First-principles data

tetragonal H4 P4 Si5 Zn2 [I4̄2d, tetragonal] was studied in r2SCANh, where its average volume per atom equals 16.2 Å^3/atom.

Within HSE06+D3, trigonal S3 Sb2 Sn2 Te2 [P3̄m1, trigonal] is found to have a ΔEf of -0.29 eV/atom.